aqueous etch step in which water, assisted by NH$_3$, cleaves the Si-Si bond of the Si cluster model SiH(OH)$_2$-SiH$_3$, 3 additional explicit H₂O, etchant at 1 mol L⁻¹, associative reaction path | r2SCAN-D4/SMD//B3LYP-D4 (remark: this method missed its lab check; in ωB97M-V/SMD it lies below a neighboring minimum, so is no barrier from that side) | Gibbs energy of activation Δ‡G for TS1 measured from the isolated reactants (formation of the Si-O bond, 25 °C) 45.2 kJ/mol | relative Gibbs energy of TS2 (hydrogen transfer, 25 °C, separated reactants as zero) 36.4 kJ/mol
Ge-Ge scission by HF$_2$⁻(aq) (Ge model cluster: Ge(GeH$_3$)(OH)F-GeH$_3$), 3 additional explicit H₂O, etchant at 1 mol L⁻¹, associative reaction path | r2SCAN-D4/SMD//B3LYP-D4 (remark: this method missed its lab check; the vibrations don't confirm a saddle) | relative Gibbs free energy of TS1 (Ge-F bond forming and 2 H transfers, 25 °C, separated reactants set to zero) 25.8 kJ/mol
H$_3$O⁺-mediated Si–O bond hydrolysis in SiF$_3$–OSiH$_3$ (SiO$_2$ cluster model) in aqueous solution, 2 additional explicit H₂O, etchant at 1 mol L⁻¹, associative reaction path | PBE0-D3(BJ)/SMD//B3LYP-D4 (remark: this method missed its lab check; the vibrations don't confirm a saddle; probably too high, as the hydronium must stay beside the bond) | Gibbs energy of activation Δ‡G for TS1 measured from the isolated reactants (formation of the Si-O bond, 25 °C) 65.0 kJ/mol
the aqueous oxidation of the Si-Ge bond of Si(GeH3)(SiH3)(OH)-GeH3 (a cluster model of SiGe) by H2O2, 3 further explicit waters, etchant at 1 mol/L, multistep oxidation | PBE0-D3(BJ)/SMD//B3LYP-D4 (remark: this method missed its lab check; in ωB97M-V/SMD it lies below a neighboring minimum, so is no barrier from that side) | activation free energy ΔG‡ from the isolated reactants to TS1 at 25 °C (H transfer with formation of the Si-O bond) 67.9 kJ/mol
the aqueous cleavage of the Sn-O bond of Sn(OH)3-OZn(OH)(H2O)2 (a cluster model of an oxide of In, Ga, Zn or Sn, such as IGZO or ITO) by HF, 3 further explicit waters, etchant at 1 mol/L, a path on which the metal first binds the new group | ωB97M-V/SMD//B3LYP-D4 (remark: this method missed its lab check; includes the metal's uptake of water; the metal may hold too few waters; forms with a further bridge, which can be much lower, were left out) | Gibbs energy of activation Δ‡G for TS1 measured from the isolated reactants (formation of the Sn-F bond, 25 °C) -84.1 kJ/mol | ΔG(separated reactants → intermediate) at 25 °C, with the bond still intact and a new ligand other than water on the metal -136.7 kJ/mol | Gibbs energy of the Sn–O cleavage transition state (TS2) at 25 °C measured from the reactants at infinite separation -74.8 kJ/mol | relative free energy of the product complex (PC) at 25 °C, with the sum of the isolated reactants set to zero -114.3 kJ/mol
oxidative reaction of H$_2$O$_2$ with the Ge–H bond of Ge(SiH$_3$)(OH)$_2$–H (a molecular model of SiGe) in aqueous medium, 3 additional explicit water molecules, 1 M etchant, stepwise oxidation | LC-ωPBE-D3(BJ)/SMD//B3LYP-D4 (remark: this method missed its lab check; in ωB97M-V/SMD it lies below a neighboring minimum, so is no barrier from that side) | relative Gibbs free energy of TS1 (Ge-O bond forming and 2 H transfers, 25 °C, separated reactants set to zero) 85.9 kJ/mol
the aqueous cleavage of the Si-Si bond of SiHF-Si on an edge of a ten-atom cage cut from silicon and capped with H, as on a (100) face (a cluster model of silicon) by F⁻ with NH4⁺, 3 further explicit waters, etchant at 1 mol/L, its parts already together, associative path | ωB97M-V/SMD//B3LYP-D4 (remark: this method missed its lab check; no saddle was found, so a constrained structure stands in for it) | Gibbs energy of activation Δ‡G for TS1 measured from the isolated reactants (formation of the Si-F bond, 25 °C) 28.2 kJ/mol
the aqueous cleavage of the Si-N bond of SiF3-N(SiH3)2 (a cluster model of silicon nitride) by water, 6 further explicit waters, in pure water, associative path | LC-ωPBE-D3(BJ)/SMD//B3LYP-D4 (remark: this method missed its lab check; the vibrations don't confirm a saddle) | Gibbs energy of activation Δ‡G for TS1 measured from the isolated reactants (formation of the Si-O bond, 25 °C) 36.9 kJ/mol